First-principles data

Q: What does HSEsol give for Tl2Hg4AlCl9 (P1) (remark: without LO-TO splitting)?
A: The highest zone-center phonon frequency is 513 cm⁻¹.

Q: What does HSE06 with spin-orbit coupling give for rhombohedral AlBiO₃?
A: The share of the conduction edge's spins on one axis in HSE06 is 53 %, the spin splitting at the conduction edge in HSE06 is 39 meV, the band gap with spin-orbit coupling in HSE06 is 3.69 eV, the spin splitting at the valence edge in HSE06 is 36 meV, the linear coefficient of the conduction edge's spin splitting in HSE06 is 0.53 eV Å and the overall share of the conduction edge's spins on one axis in HSE06 is 46 %.